Computed values

## low-density amorphous structure of InGaZnO₄ at 5.24 grams per cubic centimetre, O atom (bonded to 3 Ga; 3.21 Å from the defect) at interstitial H (charge +1; as a hydroxyl; nearest metals Ga at 2.3 Å, Zn at 2.5 Å, In at 2.6 Å, Ga at 2.8 Å and Zn at 3.4 Å)
HSE06 on r²SCAN geometries results
remark: such values missed their lab check; a learned potential made the glass; includes a lasting rearrangement of the glass
quadrupole coupling C_Q of ¹⁷O: 5.06 MHz